Computed values

tetragonal intermetallic Nb2Ni [I4/mcm] by DFT-r2SCAN → formation energy -0.17 eV/atom
triclinic C10H5ClSe3 [P-1] by rVV10 → m_e* 2.05 m_0
monoclinic cesium lead hydride (CsPbH) [P21/m], on the lattice of CsSnH by HSE03 → computed minimum direct energy gap 0.861 eV
MoCr7 [I4/mmm], at 6 GPa by DFT-r2SCAN → average volume per atom 11.7 Å3/atom
rhombohedral bismuth indium selenide (BiInSe3) [R3m] by r2SCAN+D3(BJ) → average volume per atom 27.2 Å3/atom
Fe3GeN [Cmcm] by PET-OMat-S (machine-learned potential) → formation energy -0.11 eV/atom
chalcopyrite AgGaTe2, +1% biaxial strain in the (001) plane by DFT-HSE06 → computed minimum direct energy gap 1.163 eV, harmonic average of the effective mass of holes over crystal directions 0.211 m_0, E_strain 0.896 meV atom⁻¹, mean in-plane stress (negative in compression) 0.483 GPa [experiment: unstrained AgGaTe2 (chalcopyrite, I-42d): band gap 1.32 eV (direct)]
trigonal aluminum silver molybdenum oxide (AlAgMo2O8) [P-3m1], on the lattice of ScAgMo2O8 by DFT-r2SCAN → computed minimum direct energy gap 3.508 eV
monoclinic Cs2Ca2H2Cl3F [C2/m] by DFT-HSE06 → mass per unit volume 3.020 g/cc, mean nearest-neighbour distance 2.662 Å
tetragonal palladium platinum silicide (PdPtSi2) [P4mm] by mTASK → reflectivity R(λ = 589 nm) 45.68 %, optical constant n at 589 nm 3.575, optical constant k at λ = 589 nm 2.323, optical constant n at 193 nm 1.987, optical constant k at λ = 193 nm 1.953
MgSc2N [P63/mmc] by MVS → N(E) within ~0.2 eV of E_F 0.878 states/eV per atom
orthorhombic hafnium vanadium cobalt germanide (Hf3VCo2Ge3) [Amm2] by SevenNet-0 (machine-learned potential) → average volume per atom 15.7 Å3/atom
Ti5Ir6Cu [Immm], on the lattice of Ti5Co6Cu by r2SCAN+rVV10 → N(E) within ~0.4 eV of E_F 0.595 states/eV per atom
NaCaLuH6 [P-6], +0.8% biaxial strain in the (11-20) plane by PET-OMat-S+D3(BJ) (machine-learned potential) → average volume per atom 10.5 Å3/atom
orthorhombic silver hafnium hydride (Ag3HfH7) [Fmm2] by DFT-PBEsol → formation energy 0.05 eV/atom
tetragonal La2RhPdB2N2 [P-4m2] by r2SCAN+D3(BJ)-ATM → N(E) within ~0.4 eV of E_F 0.296 states/eV per atom
orthorhombic cesium lead iodide (CsPbI3) [Cmcm], +1.6% biaxial strain in the (001) plane, other dimensions held by B3LYP → computed minimum direct energy gap 3.547 eV, median energy of optical transitions 5.924 eV
trigonal magnesium cadmium zinc sulfide (MgCd2Zn3S6) [P3m1], -1% biaxial strain in the (11-20) plane by DFT-HSE06 → computed minimum direct energy gap 2.592 eV, harmonic average of the effective mass of holes over crystal directions 0.644 m_0, E_strain 1.778 meV atom⁻¹, mean in-plane stress (negative in compression) -1.169 GPa
cubic manganese sulfide (MnS2) [Fd-3m] by DFT-PBEsol → N(E) within ~0.4 eV of E_F 0.408 states/eV per atom, spin polarisation in the vicinity of the Fermi level -9.14 %, highest spin moment of any atom 2.719 μ_B [experiment: MnS2 (Pa-3): ordered moment 5 μB (for Mn, 4.2 K)]
tetragonal ordered Sc0.5Ga0.25Al0.25N [I-4], -3% uniaxial strain along [110] by DSH → computed minimum direct energy gap 4.691 eV
Cu8Ge [I4/mmm], at 5 GPa by PET-MAD-S 1.6 (machine-learned potential) → average volume per atom 11.4 Å3/atom
tetragonal platinum nickel germanide (PtNi3Ge2) [P4mm] by DFT-HSE06 → computed band gap 0.00 eV
monoclinic N [C2/m], at 2 GPa by HSE06+D3 (remark: doubtful) → harmonic average of the effective mass of holes over crystal directions 3.976 m_0
orthorhombic intermetallic Fe5Co6Ga [Cmmm], +0.75% shear strain between [001] and [010] by HSEsol → total magnetic moment per atom 2.08 μ_B/atom